Simulation summary

Cd$_{0.5625}$Mg$_{0.4375}$Se$_{0.75}$Te$_{0.25}$/CdSe heterostructure on CdSe$_{0.8125}$Te$_{0.1875}$(110) | HSE06 with spin–orbit coupling | CBM of CdSe relative to Cd$_{0.5625}$Mg$_{0.4375}$Se$_{0.75}$Te$_{0.25}$ -0.582 eV | VBM of Cd$_{0.5625}$Mg$_{0.4375}$Se$_{0.75}$Te$_{0.25}$ relative to CdSe 0.019 eV | calculated E$_g$(Cd$_{0.5625}$Mg$_{0.4375}$Se$_{0.75}$Te$_{0.25}$) 1.869 eV | calculated E$_g$(CdSe) 1.306 eV
R-3m Ba3V2O8(0001) on P63/mmc MoS2(0001) | r2SCAN+rVV10 with HSE06 band edges | VBM of Ba$_3$V$_2$O$_8$ relative to MoS$_2$ 0.11 eV | CBM of Ba$_3$V$_2$O$_8$ relative to MoS$_2$ 4.00 eV